First-principles data

We ran DD-PBE0 on HSE06 geometries on P on Si's site next to interstitial H in beta-Si3N4 in P63/m (charge +1, spin 1/2, about C1 symmetry, nucleus: N with 3 Si at 1.73 to 1.75 Å, 2.41 Å from the atom with the most spin) (remark: this charge is never the stable one) and found that its isotropic part of the nitrogen-14 hyperfine tensor is 5.61 MHz, its ¹⁴N anisotropic hyperfine constant b (A∥ = a + 2b) is 2.85 MHz, its CQ(¹⁴N) is -2.35 MHz and its N↑ − N↓ in the atom's Voronoi cell is 0.046 electrons.